First-principles data

Within PBEsol+D3(BJ), the monoclinic In2Al (001) surface in C2/c (film thickness 8.9 Å) (remark: doubtful) is found to have a density of states within about 0.2 eV of the Fermi level of 0.430 states/eV per atom.
monoclinic SrZnSn2 in P21/m was studied in r²SCAN+D3(BJ)-ATM, where its density of states within about 0.2 eV of the Fermi level equals 0.222 states/eV per atom.
The (100) surface of CaCo2SiP in I4mm (7.6 Å film) was studied in r2SCAN, where its density of states within about 0.2 eV of the Fermi level equals 0.739 states/eV per atom.
Within PBEsol, the (11-20) surface of BaMg2Au in R3m (4.8 Å film) is found to have a density of states within about 0.2 eV of the Fermi level of 0.685 states/eV per atom.